Formula, Space group, Case, Theory, Remark, ⁶⁹Ga quadrupole coupling constant [MHz], Site spin magnetisation (Voronoi-cell integration) [electrons]
wurtzite GaN, P63mc, "Sb on N's site, charge +2, spin 1, about C1 symmetry, nucleus: Ga with 3 N at 1.89 to 1.90 Å and 1 Sb at 2.51 Å, 2.51 Å from the atom with the most spin", DD-PBE0 on HSE06 geometries, the ground state is unsure, 60.0, 0.103
monoclinic InGaZnO4, P2/m, "Ga_Zn-V_Zn, Ga and Zn ordered in rows, charge 0, spin 1/2, about Cs symmetry, nucleus: Ga with 5 O at 1.88 to 2.05 Å, part of the defect, 4.85 Å from the atom with the most spin", r²SCAN on HSE06 geometries, this charge is never the stable one, -9.27, 0.000
β-Ga2O3, -, "C_O-H_i, charge 0, spin 1/2, on the O site with 3 Ga at a mean 1.91 Å, about Cs symmetry, nucleus: Ga with 3 O at 1.84 to 1.88 Å and 1 C at 1.91 Å, 1.91 Å from the atom with the most spin", r²SCAN on HSE06 geometries, this charge is never the stable one, -37.2, 0.001